Simulation summary

r2SCAN predicts that a La<sub>2</sub>CuSi<sub>2</sub>(010) slab (C2/m) (6.3 Å thin film) has a computed band gap of 0.00 eV.
HSE06 predicts that PdGaAl (I4mm) has a computed band gap of 0.00 eV.